Calculated properties

Crystal  Space group  Functional  Remark  ΔE_f [eV per atom]
rhombohedral hafnium antimonide (HfSb)  #160  PET-OMat-S (machine-learned potential)  -  -0.37
tetragonal intermetallic Pt4AuZn3  #139  r2SCAN meta-GGA  -  -0.46
tetragonal intermetallic Lu5Ru4In  #123  r2SCAN meta-GGA  -  -0.53
Pt3Te2  R32  PET-OMat-S (machine-learned potential)  -  -0.23
monoclinic intermetallic AlPt2Cu5  #12  r2SCAN meta-GGA  doubtful: it includes the strain energy of another functional's geometry  -0.33
rhombohedral GeSb2Se2Te2  #166  HSE06 hybrid DFT  doubtful: it includes the strain energy of another functional's geometry  0.10
rhombohedral strontium calcium indium oxide (SrCa2In4O9)  #155  r2SCAN meta-GGA  -  -2.29
monoclinic C10H10Br4N2Pt  #12  PET-MAD-S 1.6+D3(BJ) (machine-learned potential)  -  -0.21